Simulation summary

r2SCAN+D4 run on Sr2CuZnO4 in P4/mmm, -1% biaxial strain in the (001) plane finished: volume = 15.5 Å³ per atom
DFT (PBEsol) run on ordered Ta₀.₇₅Nb₁.₂₅Mo in I4/mmm finished: density of states within about 0.4 eV of the Fermi level = 0.935 states/eV per atom, highest zone-centre vibration of the computed cell = 249.8 cm⁻¹, energy of mixing from Ta2Mo and Nb2Mo in the P4/mmm structure = 3.021 meV/atom
ωB97X run on Na₅CuSbAs in R3m finished: theoretical smallest direct gap = 5.170 eV
DFT (r2SCAN) run on Na2LiMoF6 in Fm-3m finished: volume = 12.6 Å³ per atom
evGW@r2SCAN run on wolframite-type ScTaO₄, under uniaxial strain of -3% in the [010] direction, other dimensions fixed finished: theoretical band gap = 6.88 eV
RS-DDH run on cotunnite HfO2 in Pnma, +1.2% biaxial strain in the (001) plane finished: theoretical smallest direct gap = 5.190 eV [experiment: unstrained HfO2 (phase not stated): smallest direct gap 5.9 eV]
DFT (r2SCAN) run on gamma-WO₃ finished: shortest distance from W to its first shell of neighbours = 1.774 Å, longest distance from W to its first shell of neighbours = 2.103 Å
DFT (r2SCAN) run on HfCdZn4 in P4/mmm finished: density = 9.316 g/cm³, mean distance to the nearest neighbour = 2.697 Å, lattice constant a = 3.085 Å, lattice constant c = 10.35 Å, mean distance from the Cd site to its 14 nearest neighbours = 3.003 Å
DFT (PBEsol) run on TiRu₂CN₂ in P3̄m1 (remark: without LO-TO splitting) finished: highest zone-center phonon frequency = 514 cm⁻¹
DFT (r2SCAN) run on NiZn₃ in I4/mmm, lattice fixed to that of NiAu₃ finished: mean distance to the nearest neighbour = 2.808 Å, mean distance from the Zn site to its 12 nearest neighbours = 2.816 Å
PBEsol+SOC run on V₃S₄Se₂ in P3m1, lattice fixed to that of Sn₃S₄Se₂ finished: net magnetic moment = 0.37 μB per atom
hybrid DFT (HSE06) run on SrCuO₆I in P312, +1.5% strain applied along the [11̄00] axis (remark: doubtful: two programs disagree under PBEsol) finished: lattice constant c = 5.388 Å, mean distance to the nearest neighbour = 1.957 Å, shortest distance from Sr to its first shell of neighbours = 2.532 Å, mean transverse strain = -0.483 %
DFT (r2SCAN) run on ordered Ba₀.₂Ca₀.₈Te in C2/m finished: volume = 34.7 Å³ per atom
LC-ωPBE+SOC run on chalcopyrite CuGaSe₂ finished: theoretical smallest direct gap = 5.725 eV [experiment: band gap 1.73 eV (chalcopyrite, low temperature)]
DFT (PBEsol) run on AgCuTlInTe₄ in I4̄ finished: volume = 31.8 Å³ per atom
DFT (r2SCAN) run on alpha-W₂C in P3̄m1 finished: resistivity at 300 K = 16.4 μΩ cm [experiment: W2C (Fe2N type, P63/mmc): resistivity 81 μΩ cm]